First-principles data

When P adatom on Si-terminated Mo5Si3(110) is calculated with rev-vdW-DF2, the shortest interfacial P–Si bond, adsorbate P to surface Si is 2.32 Å and the shortest interfacial P–Mo bond, adsorbate P to surface Mo is 2.42 Å.